{"compound": "rh-diindium trioxide", "method": "RPBE", "remark": "doubtful: it includes the strain energy of another functional's geometry", "E_f [eV/atom]": -1.39, "experimental value": "formation enthalpy -925.92 kJ/mol (α, 298 K)"}
{"compound": "InLiO (110) surface", "space_group": "#123", "system": "film thickness 6.2 Å", "method": "LDA", "E_vac − E_F [eV]": 4.11}